Calculated properties

crystal & space group & system & method & work function [eV] \\
\hline
(010)-oriented ScTeSe surface & #63 & Te-terminated, with ScSe beneath & r2SCAN+rVV10 & 6.4 \\
(110)-oriented Sc$_{3}$Si surface & #86 & Sc-terminated, with Sc and Si beneath & DFT-r2SCAN & 3.1 \\